First-principles data

crystal  symmetry  system  method  remark  γ_surf [J/m²]
Ag2Cu3  R-3m  (10-11) surface, 4.7 Å film  vdW-DF-cx  doubtful: it includes the strain energy of another functional's geometry  1.71